We ran r²SCAN+SOC on Li substituting for Pd (next to 3 Cd and 6 La) in LaPdCd (P31m) (1 in 9) (remark: doubtful: it includes the strain energy of another functional's geometry) and found that its energy of substitution is 1.9 eV.

We ran HSE on Cl substituting for S (next to 5 Pb and 1 Sn) in lead tin sulfide (Pb4SnS5) (C2/m) (on 1 of 15 sublattice sites) (remark: doubtful) and found that its energy of substitution is -0.1 eV.

We ran LDA on Zn substituting for Ga (site 1 of 7) in Ga7P2Sb5 (Cm) (1 in 21) (remark: doubtful: it includes the strain energy of another functional's geometry) and found that its energy of substitution is 0.6 eV.

When Al substituting for Mn in ilmenite-type NaMnCl3 (on 1 of 6 sublattice sites) is calculated with PET-OMat-S (machine-learned potential), the energy of substitution is 0.2 eV.

When Ni substituting for Si in chromium manganese iridium silicide (CrMnIrSi) (F-43m) (on 1 of 8 sublattice sites) is calculated with r²SCAN+rVV10, the energy of substitution is 0.3 eV.

When Au substituting for Pd (next to 8 Pd, 1 Ru and 5 Ti) in intermetallic Ti3RuPd4 (P4/mmm) (on 1 of 16 sublattice sites) is calculated with r²SCAN+SOC (remark: doubtful: it includes the strain energy of another functional's geometry), the energy of substitution is 0.1 eV.

When La substituting for Ba (next to 3 Ba, 12 Mg and 1 Sr) in ordered Ba0.75Sr0.25Mg2 (P3m1) (on 1 of 9 sublattice sites) is calculated with GGA-PBEsol, the energy of substitution is 0.2 eV.

We ran GGA-PBEsol on Zn substituting for Pt (next to 6 Y) in intermetallic Y6Pt13Ga4 (Im-3m) (on 1 of 26 sublattice sites) and found that its energy of substitution is 2.3 eV.

When Al substituting for Zn (site 1 of 3) in intermetallic MgLa2Pt3Zn4 (C222) (on 1 of 12 sublattice sites) is calculated with GGA-PBEsol, the energy of substitution is -0.6 eV.

When Cl substituting for Br (next to 3 Na and 3 Sn) in a sheet of sodium tin bromide (NaSnBr3) (on 1 of 12 sublattice sites) is calculated with GGA-PBEsol, the energy of substitution is -0.2 eV.

We ran HSE on Co substituting for Pt in PtZn3 (Pm-3m) (1 in 8) and found that its energy of substitution is 2.4 eV.

We ran WC on Ga substituting for Zn in CaZnO2 (P3121) (1 in 9) (remark: doubtful: it includes the strain energy of another functional's geometry) and found that its energy of substitution is 0.3 eV.

When Sn substituting for Si in Ni6SiSb (P4/mmm) (1 in 4) is calculated with r²SCAN+SOC, the energy of substitution is 1.3 eV.

When As substituting for Te (next to 4 Cd) in BeCd4Te5 (I-4) (1 in 20) is calculated with MS2 (remark: doubtful: it includes the strain energy of another functional's geometry), the energy of substitution is 1.5 eV.

When Si substituting for Pt in A15 Ti3Pt (on 1 of 8 sublattice sites) is calculated with GGA-PBEsol, the energy of substitution is 0.4 eV.

We ran GGA-PBEsol on Co substituting for Cu in intermetallic Sr3Ni4Cu4 (I-42m) (on 1 of 12 sublattice sites) and found that its energy of substitution is 1.0 eV.

When Al substituting for Sn (next to 6 Nb and 6 Sn) in Nb3TiC2Sn2 (P3m1) (1 in 8) is calculated with r²SCAN, the energy of substitution is -0.4 eV.

When C substituting for N in Ti4InGeN2 (P-6m2) (1 in 8) is calculated with SevenNet-0 (machine-learned potential), the energy of substitution is 1.4 eV.

We ran vdW-DF on Zr substituting for Ba (4-fold site) in palmierite-type Ba3Nb2O8 (on 1 of 6 sublattice sites) (remark: doubtful: it includes the strain energy of another functional's geometry) and found that its energy of substitution is 4.7 eV.

When Al substituting for Mg (site 2 of 4) in intermetallic Ca3Mg7Ag4 (C2/m) (on 1 of 21 sublattice sites) is calculated with HSE, the energy of substitution is 0.0 eV.

When Ga substituting for Sc (site 1 of 2) in yttrium scandium oxide (Y3ScO6) (R-3) (on 1 of 4 sublattice sites) is calculated with GGA-PBEsol, the energy of substitution is 4.2 eV.

When Se substituting for Br in Rb2CuAuCl2Br4 (I4/mmm) (1 in 12) is calculated with r²SCAN, the energy of substitution is 1.9 eV.

When Cr substituting for Lu in M-type LuTaO4 (C2/c) (1 in 4) is calculated with BLYP (remark: doubtful: it includes the strain energy of another functional's geometry), the energy of substitution is 5.8 eV.

When Nb substituting for Ta (next to 5 Se and 1 Te) in Ta2W2Se7Te (Pm) (on 1 of 4 sublattice sites) is calculated with r²SCAN+rVV10, the energy of substitution is -0.3 eV.

When S substituting for Se in lead selenide (PbSe2) (I4/mcm) (on 1 of 16 sublattice sites) is calculated with PET-OMAD-S (machine-learned potential), the energy of substitution is 0.0 eV.

When Si substituting for Ga (site 4 of 5) in Ga5AlP2As4 (Pmm2) (on 1 of 10 sublattice sites) is calculated with r²SCAN, the energy of substitution is 1.7 eV.

We ran PET-OMat-S (machine-learned potential) on Pd substituting for Zn in zinc oxide (ZnO2) (Pa-3) (on 1 of 16 sublattice sites) and found that its energy of substitution is 2.5 eV.

We ran LDA on Na substituting for Ti in L12 TiAl3 (Pm-3m) (1 in 8) (remark: doubtful: it includes the strain energy of another functional's geometry) and found that its energy of substitution is 1.9 eV.

We ran LDA on Te substituting for Br in Ba2F2BrI (P4mm) (on 1 of 4 sublattice sites) (remark: doubtful: it includes the strain energy of another functional's geometry) and found that its energy of substitution is 3.6 eV.

We ran r²SCAN on Ge substituting for Sn in MoRh6Sn (P4/mmm) (1 in 4) and found that its energy of substitution is 0.2 eV.

When Li substituting for Pd in L12 PdCu3 (Pm-3m) (on 1 of 8 sublattice sites) is calculated with r²SCAN (remark: doubtful), the energy of substitution is 0.3 eV.

When In substituting for Sn (site 2 of 2) in ordered Sn0.375Si0.625 (I-42m) (on 1 of 15 sublattice sites) is calculated with optB88-vdW (remark: doubtful: it includes the strain energy of another functional's geometry), the energy of substitution is 0.4 eV.